Crystal	System	Theory	Remark	Minimum Si-Si bond length between adsorbate and surface [Å]	d(Si–H) in the adsorbate [Å]	d(Si–Cl) in the adsorbate [Å]
SiH₂Cl_ad on the Si termination of tetragonal MoSi₂(112) already bearing Cl adatoms at an areal density of 8.1 nm⁻²	surface cell area 1.24 nm²	rev-vdW-DF2	the surface itself rearranges; the layer rearranges into a higher form than its reference, and a lower one may exist; the layer has a lower arrangement that the search missed; may include a further rebuilding of the surface	2.39	1.49	2.08